Calculated properties

rev-vdW-DF2 gives In2GaSe2S (P3m1) (at 1 GPa) a mean atomic volume of 26.2 Å^3/atom. AM05 gives SnCrO₂ (P6₃/mmc) (spins up-up-down-down) a magnetization M of 0.00 μ_B/atom. r2SCAN predicts that ZnPb₅S₃Te₃ (P3m1) has a conduction-band effective mass of 0.25 m_0. rVV10 gives SnCdO₂ (Pmm2) (at 8 GPa) a conduction-band effective mass of 0.29 m_0.